Calculated properties

According to ωB97X-D3(BJ), gaseous Nb((CH3)3CN)(N(CH3)2)2Cl has a μ of 3.22 D.

At the scalar-relativistic r²SCAN level, an isolated pair of neutral Fe and Ba atoms (lowest electronic state found, positive if the Ba end is positive) shows a dipole moment function μ(R) at R = 1.3 Å of 0.37 D, a dipole moment function μ(R) at R = 1.4 Å of 0.55 D, a dipole moment function μ(R) at R = 1.5 Å of 0.79 D, a dipole moment function μ(R) at R = 1.6 Å of 1.14 D, a dipole moment function μ(R) at R = 1.8 Å of 5.54 D and a dipole moment function μ(R) at R = 2 Å of 6.01 D.

According to ωB97X-D3(BJ), gaseous Ir(CH2CHCHCH2)Cp has a μ of 1.31 D.

At the scalar-relativistic r²SCAN level, a free pair of neutral lithium and palladium atoms (lowest electronic state found, positive if the Pd end is positive) shows a dipole moment function μ(R) at R = 0.35 Å of -0.35 D, a dipole moment function μ(R) at R = 0.4 Å of -0.35 D, a dipole moment function μ(R) at R = 0.45 Å of -0.39 D, a dipole moment function μ(R) at R = 0.5 Å of -0.45 D, a dipole moment function μ(R) at R = 0.6 Å of -0.70 D and a dipole moment function μ(R) at R = 0.7 Å of -1.25 D.

At the ωB97M-V without VV10//ωB97X-D3(BJ) level, gaseous GaMe3(CO) (name: carbonyltrimethylgallium) shows a dipole moment μ of 1.20 D.

At the scalar-relativistic r²SCAN level, a free pair of neutral calcium and zinc atoms (lowest electronic state found, positive if the Zn end is positive) shows a dipole moment function μ(R) at R = 1.1 Å of -6.74 D, a dipole moment function μ(R) at R = 1.2 Å of -6.93 D, a dipole moment function μ(R) at R = 1.3 Å of -7.03 D, a dipole moment function μ(R) at R = 1.4 Å of -7.12 D, a dipole moment function μ(R) at R = 1.5 Å of -7.21 D and a dipole moment function μ(R) at R = 1.6 Å of -7.33 D.

At the scalar-relativistic r²SCAN level, an isolated pair of neutral K and Ir atoms (lowest electronic state found, positive if the Ir end is positive) shows a dipole moment function μ(R) at R = 1.3 Å of 0.56 D, a dipole moment function μ(R) at R = 1.4 Å of -0.09 D, a dipole moment function μ(R) at R = 1.5 Å of -0.80 D, a dipole moment function μ(R) at R = 1.6 Å of -1.52 D, a dipole moment function μ(R) at R = 1.8 Å of -2.92 D and a dipole moment function μ(R) at R = 2 Å of -5.96 D.

At the ωB97X-D3(BJ) level, gaseous Nb(SiH2CH3)(CH3)2Cl2 shows a μ of 0.25 D.

At the PBE0-D3(BJ) level, gaseous [HfCl4]2 shows a molecular dipole moment of 0.00 D, a highest occupied molecular orbital eigenvalue, ε_HOMO of -9.47 eV, a calculated E_LUMO − E_HOMO of 6.81 eV, a zero-point vibrational energy of 27.3 kJ mol⁻¹, a S° at T = 298 K of 584 J/(mol K) and a harmonic wavenumber of the strongest infrared band of 384 cm⁻¹.

According to ωB97M-V without VV10//ωB97X-D3(BJ), gaseous IrCl2 (name: iridium dichloride) has a dipole moment μ of 0.00 D.

According to scalar-relativistic r²SCAN, an isolated pair of neutral Au and Hg atoms (lowest electronic state found, positive if the Hg end is positive) has a dipole moment function μ(R) at R = 1.6 Å of 0.40 D, a dipole moment function μ(R) at R = 1.8 Å of 0.61 D, a dipole moment function μ(R) at R = 2 Å of 0.79 D, a dipole moment function μ(R) at R = 2.2 Å of 0.96 D, a dipole moment function μ(R) at R = 2.4 Å of 1.10 D and a dipole moment function μ(R) at R = 2.6 Å of 1.20 D.

At the ωB97X-D3(BJ) level, gaseous Si(OH)(OSiH3)2(OSiCl2(CH2CH2CH3)) shows a μ of 1.75 D.

At the scalar-relativistic r²SCAN level, a free pair of neutral aluminum and lanthanum atoms (lowest electronic state found, positive if the La end is positive) shows a dipole moment function μ(R) at R = 0.25 Å of 0.07 D, a dipole moment function μ(R) at R = 0.3 Å of -1.00 D, a dipole moment function μ(R) at R = 0.35 Å of -4.22 D, a dipole moment function μ(R) at R = 0.4 Å of -3.51 D, a dipole moment function μ(R) at R = 0.45 Å of -2.72 D and a dipole moment function μ(R) at R = 0.5 Å of -2.10 D.

At the scalar-relativistic r²SCAN level, a free pair of neutral carbon and indium atoms (lowest electronic state found, positive if the In end is positive) shows a dipole moment function μ(R) at R = 0.15 Å of 0.23 D, a dipole moment function μ(R) at R = 0.2 Å of -0.60 D, a dipole moment function μ(R) at R = 0.25 Å of -0.42 D, a dipole moment function μ(R) at R = 0.3 Å of 1.23 D, a dipole moment function μ(R) at R = 0.35 Å of 0.80 D and a dipole moment function μ(R) at R = 0.4 Å of 0.20 D.

At the PBE0-D3(BJ) level, gaseous [InMe2(OiPr)]2 shows a molecular dipole moment of 0.01 D, a highest occupied molecular orbital eigenvalue, ε_HOMO of -6.76 eV, a calculated E_LUMO − E_HOMO of 6.32 eV, a zero-point vibrational energy of 888.9 kJ mol⁻¹, a S° at T = 298 K of 704 J/(mol K) and a harmonic wavenumber of the strongest infrared band of 724 cm⁻¹.

At the scalar-relativistic r²SCAN level, an isolated pair of neutral Ir and Hg atoms (lowest electronic state found, positive if the Hg end is positive) shows a dipole moment function μ(R) at R = 0.45 Å of -0.11 D, a dipole moment function μ(R) at R = 0.5 Å of -0.04 D, a dipole moment function μ(R) at R = 0.6 Å of -1.97 D, a dipole moment function μ(R) at R = 0.7 Å of -2.20 D, a dipole moment function μ(R) at R = 0.8 Å of -1.58 D and a dipole moment function μ(R) at R = 0.9 Å of -1.61 D.